DFT results

| Compound | Symmetry | Functional | Result |
|---|---|---|---|
| nickel thallium aluminum nitride Ni6TlAlN2 | P4/mmm | DFT (PBEsol) | elastic constant C33 300.5 GPa; elastic constant C44 51.65 GPa |
| magnesium copper zirconium carbide MgCu2ZrC2 | P4/mmm | DFT (PBE) | elastic constant C33 362.5 GPa; elastic constant C44 48.80 GPa; Poisson's ratio (Hill average) 0.290 |
| ordered Sn0.5Si0.5O2 | I41md | DFT (PBEsol) | elastic constant C33 570.0 GPa; elastic constant C44 97.11 GPa; highest zone-centre vibration of the computed cell 854.9 cm⁻¹; Poisson's ratio (Hill average) 0.308; longitudinal speed of sound in a polycrystal 7.677 km/s; transverse speed of sound in a polycrystal 4.042 km/s |
| indium aluminum oxide InAlO3 | R3c | DFT (r2SCAN) | elastic constant C33 269.8 GPa; elastic constant C44 98.47 GPa; highest zone-centre vibration of the computed cell 698.3 cm⁻¹; Poisson's ratio (Hill average) 0.261; longitudinal speed of sound in a polycrystal 7.355 km/s; transverse speed of sound in a polycrystal 4.182 km/s |
| Sc3CuS3Se2 | P-62m | DFT (PBE) | elastic constant C33 55.29 GPa; elastic constant C44 0.35 GPa; Poisson's ratio (Hill average) 0.462 |
| ordered LiTa0.5Nb0.5O3 | R-3 | DFT (PBE) | elastic constant C33 275.5 GPa; elastic constant C44 110.9 GPa; Poisson's ratio (Hill average) 0.220; longitudinal speed of sound in a polycrystal 6.840 km/s; transverse speed of sound in a polycrystal 4.097 km/s; elastic Debye temperature 609.5 K |
| ordered Sn0.5Ge0.5Se0.5Te0.5 | R3m | DFT (PBE) | elastic constant C33 35.91 GPa; elastic constant C44 24.67 GPa; Poisson's ratio (Hill average) 0.230; longitudinal speed of sound in a polycrystal 3.243 km/s; transverse speed of sound in a polycrystal 1.921 km/s; elastic Debye temperature 208.2 K |
| scandium titanium nitride ScTi3N4 | R-3m | DFT (PBE) | elastic constant C33 484.6 GPa; elastic constant C44 191.4 GPa |
| Pt-Ni-Cu-Al compound PtNi2Cu2Al5 | P3m1 | DFT (LDA) | elastic constant C33 245.5 GPa; elastic constant C44 68.56 GPa; Poisson's ratio (Hill average) 0.296; longitudinal speed of sound in a polycrystal 5.830 km/s; transverse speed of sound in a polycrystal 3.138 km/s; elastic Debye temperature 435.6 K |
| K2MgH2F2 | I4/mmm | DFT (PBEsol) | elastic constant C33 47.88 GPa; elastic constant C44 15.53 GPa; Poisson's ratio (Hill average) 0.238; longitudinal speed of sound in a polycrystal 5.355 km/s; transverse speed of sound in a polycrystal 3.142 km/s; elastic Debye temperature 416.8 K |
| potassium gold antimonide K5AuSb2 | R-3m | DFT (PBE) | elastic constant C33 42.70 GPa; elastic constant C44 2.42 GPa |
| Hg2Zn4Se5Te | P3m1 | DFT (PBEsol) | elastic constant C33 107.8 GPa; elastic constant C44 16.79 GPa; Poisson's ratio (Hill average) 0.342 |
| tantalum molybdenum sulfide TaMoS4 | P-6m2 | PBE+D3(BJ) | elastic constant C33 68.88 GPa; elastic constant C44 13.70 GPa |
| Zr5CN4 | I4/mmm | DFT (PBE) | elastic constant C33 509.0 GPa; elastic constant C44 131.2 GPa |
| Ga5AlAs5Sb | P3m1 | DFT (r2SCAN) | elastic constant C33 156.6 GPa; elastic constant C44 35.03 GPa; Poisson's ratio (Hill average) 0.238; Vickers hardness (empirical estimate) 6.571 GPa |
| PbCdSeTe | R3m | DFT (PBE) | elastic constant C33 68.22 GPa; elastic constant C44 21.15 GPa; Poisson's ratio (Hill average) 0.326; longitudinal speed of sound in a polycrystal 3.114 km/s; transverse speed of sound in a polycrystal 1.583 km/s; elastic Debye temperature 171.4 K |
| CaEu | P-6m2 | DFT (PBE) | elastic constant C33 35.28 GPa; elastic constant C44 7.65 GPa; largest spin moment on one atom 7.124 μB; Poisson's ratio (Hill average) 0.270; longitudinal speed of sound in a polycrystal 2.625 km/s; transverse speed of sound in a polycrystal 1.474 km/s |
| zirconium tungsten carbide ZrWC2 | P-6m2 | DFT (r2SCAN) | elastic constant C33 642.1 GPa; elastic constant C44 109.3 GPa; Poisson's ratio (Hill average) 0.279; longitudinal speed of sound in a polycrystal 6.854 km/s; transverse speed of sound in a polycrystal 3.797 km/s; elastic Debye temperature 559.6 K |
| BiVO4 | P4/nbm | DFT (PBEsol) | elastic constant C33 226.9 GPa; elastic constant C44 54.88 GPa; Poisson's ratio (Hill average) 0.341; longitudinal speed of sound in a polycrystal 5.252 km/s; transverse speed of sound in a polycrystal 2.582 km/s; elastic Debye temperature 372.2 K |
| ordered W0.5Mo0.5N | P3m1 | DFT (PBEsol) | elastic constant C33 676.9 GPa; elastic constant C44 50.42 GPa |
| HfW2CrN2 | P4mm | DFT (LDA) | elastic constant C33 552.6 GPa; elastic constant C44 139.3 GPa; Poisson's ratio (Hill average) 0.284; longitudinal speed of sound in a polycrystal 6.085 km/s; transverse speed of sound in a polycrystal 3.343 km/s; elastic Debye temperature 492.2 K |
| TaNSe | P4/nmm | DFT (r2SCAN) | elastic constant C33 228.8 GPa; elastic constant C44 59.78 GPa; Poisson's ratio (Hill average) 0.343; longitudinal speed of sound in a polycrystal 5.045 km/s; transverse speed of sound in a polycrystal 2.465 km/s; elastic Debye temperature 342.5 K |
| magnesium indium titanium nitride MgIn2TiN4 | P-6m2 | DFT (PBEsol) | elastic constant C33 193.7 GPa; elastic constant C44 82.28 GPa; Poisson's ratio (Hill average) 0.351; longitudinal speed of sound in a polycrystal 6.249 km/s; transverse speed of sound in a polycrystal 2.997 km/s; elastic Debye temperature 424.6 K |
| InGaBP3 | P3m1 | DFT (PBEsol) | elastic constant C33 218.8 GPa; elastic constant C44 44.09 GPa; Poisson's ratio (Hill average) 0.278; Vickers hardness (empirical estimate) 6.907 GPa; longitudinal speed of sound in a polycrystal 5.913 km/s; transverse speed of sound in a polycrystal 3.280 km/s |